Calculated properties

Q: What does r2SCAN meta-GGA give for PtHfBa2O6 (Fm-3m)?
A: The atomic volume is 13.7 Å³ per atom.